{"compound": "BeSO₄", "space_group": "I-4", "method": "HSE06@PBE", "calculated smallest direct gap [eV]": 9.238}
{"compound": "BeZnS₂", "space_group": "P-4m2", "system": "ε_[001] = -2.4%, uniaxial", "method": "DFT (PBEsol)", "lattice constant a [Å]": 3.616, "lattice constant c [Å]": 5.027, "density [g/cm³]": 3.499, "mean distance to the nearest neighbour [Å]": 2.164, "shortest distance from Zn to its first shell of neighbours [Å]": 2.287, "longest distance from Zn to its first shell of neighbours [Å]": 2.287}
{"compound": "alpha-Li₂O", "method": "hybrid DFT (HSE06)", "calculated smallest direct gap [eV]": 7.058}
{"compound": "rock salt ScN", "system": "(001) biaxial strain, ε = -3.6%", "experiment": "unstrained ScN (B1, Fm-3m): density 4.21 g/cm³", "method": "DFT (r2SCAN)", "density [g/cm³]": 4.537, "mean distance to the nearest neighbour [Å]": 2.168, "shortest distance from N to its first shell of neighbours [Å]": 2.168, "longest distance from N to its first shell of neighbours [Å]": 2.296, "strain normal to the (001) plane [%]": 2.069}